Simulation summary

1. rhombohedral Fe$_2$Sb$_3$ (R-3c), (0001) in-plane biaxial strain of -0.75%: rVV10 (remark: doubtful) atomic volume 20.1 Å^3/atom